First-principles data

Compound & Case & Method & Remark & Segregation energy per solute, mean, from its most favourable site in bulk Cu (negative if bound) [eV] \\
\hline
C at the asymmetric 35.4° grain boundary (1 -4 1)/(-11 -4 5) (Σ27) in fcc Cu & lowest arrangement found, 2.46 solute atoms per nm² & RPBE & not checked against measurements; the solute changed the boundary's structure & -1.09 \\